Compound	Symmetry	Theory	E_form [eV per atom]
orthorhombic TiW3Si2	F222, No. 22	DFT-r2SCAN	-0.34
orthorhombic Pd3AgGe	Amm2, No. 38	DFT-r2SCAN	-0.33